First-principles data

formula & space group & method & energy of mixing from Sn3Ge5 and Si3Ge5 in the Amm2 structure [meV/atom] \\
\hline
ordered Sn$_{0.1875}$Si$_{0.1875}$Ge$_{0.625}$ & Imm2 & GFN1-xTB (tight binding) & 7.338 \\